[GW (G0W0@PBE)] ordered Al0.5Ga0.5N in R-3m: calculated smallest direct gap = 3.895 eV
[GFN1-xTB (tight binding)] Si2GeSn in P-4m2, +2.4% biaxial strain in the (001) plane, other dimensions held (remark: without LO-TO splitting): highest zone-center phonon frequency = 331 cm-1
[GFN1-xTB (tight binding)] ordered MoS0.25Se1.75 in Pm (remark: doubtful: it relaxed to a cell whose proportions differ from the given one's by over 8%): volume = 20.0 Å³/atom
[r²SCAN] In6Ga2Te7S in Amm2, +2% uniaxial strain along [100], other dimensions held: energy relative to the unstrained cell = 2.348 meV/atom, uniaxial stress, positive in tension = 1.244 GPa
[GGA-PBE] N3Sc2Y in Immm: formation energy = -1.78 eV/atom
[HSE06@PBE] ruthenium(VIII) oxide (RuO4) in C2/c, at 4 GPa: calculated smallest direct gap = 3.579 eV
[rev-vdW-DF2] AlBNP in P-6m2: density of states within about 0.2 eV of the Fermi level = 0.511 states/eV per atom, mean Fermi velocity = 3.683 10⁵ m/s
[SevenNet-0 (machine-learned potential)] Ce2Se6Zr in P-3m1 (remark: doubtful: it relaxed to a cell whose proportions differ from the given one's by over 8%): elastic constant C44 = 20.35 GPa, Poisson's ratio (Hill average) = 0.376, longitudinal speed of sound in a polycrystal = 3.624 km/s, transverse speed of sound in a polycrystal = 1.614 km/s, elastic Debye temperature = 182.1 K
[HSE06@PBE] HfO8Sn3 in Pmmm, +0.75% shear strain between [100] and [001]: calculated band gap = 3.05 eV
[GGA-PBEsol] zinc(II) sulfide (ZnS) in P6_3mc, +4.5% biaxial strain in the (0001) plane: mean electron effective mass = 0.15 m_e; vs observed: unstrained ZnS (hexagonal (C6v)): electron mass = 0.28 m_e (single crystal)
[GGA-PBEsol] ScAlN2 in P3m1: volume = 12.2 Å³/atom
[GGA-PBE] ordered Al0.2Ga0.8P0.2As0.8 in Cm: mean electron effective mass = 0.05 m_e
[MACE-MPA-0 (machine-learned potential)] Al2Mg in Fd-3m, -0.75% biaxial strain in the (001) plane: energy relative to the unstrained cell = 0.506 meV/atom, mean in-plane stress, positive in tension = -0.579 GPa
[GGA-PBEsol] Se4SnTi, isolated sheet (remark: without LO-TO splitting): highest zone-center phonon frequency = 270 cm-1
[GGA-PBEsol] FeIr3 in Pm-3m (remark: not the ground state; without LO-TO splitting): highest zone-center phonon frequency = 181 cm-1
[GGA-PBE] carbon (C), isolated sheet, -1.2% biaxial strain in its plane: energy relative to the unstrained cell = 10.09 meV/atom, mean in-plane stress, positive in tension = -5.233 N/m